{"formula": "BN", "sg": "F-43m", "case": "Cr on B's site, charge -1, spin 2, about Cs symmetry, nucleus: B with 4 N at 1.49 to 1.59 Å, 2.6 Å from the atom with the most spin, mean of 4 alike", "xc": "HSE", "remark": "in a test radical the isotropic part was over 25% off the all-electron value", "a_iso(¹¹B) [MHz]": 2.72, "dipolar hyperfine coupling T of ¹¹B (A∥ = a_iso + 2T) [MHz]": 1.24}
{"formula": "zinc-blende SiC", "case": "pair made of a boron dopant on a carbon site and a boron dopant on a silicon site, 3C polytype, charge -1, spin 1/2, about C3v symmetry, nucleus: B with 3 Si at 1.93 Å and 1 B at 2.06 Å, part of the defect and with the most spin", "xc": "DD-PBE0 on HSE06 geometries", "a_iso(¹¹B) [MHz]": 50.7, "dipolar hyperfine coupling T of ¹¹B (A∥ = a_iso + 2T) [MHz]": 24.5, "e²qQ/h for ¹¹B [MHz]": 2.51, "Voronoi atomic spin population ρ [electrons]": 0.364}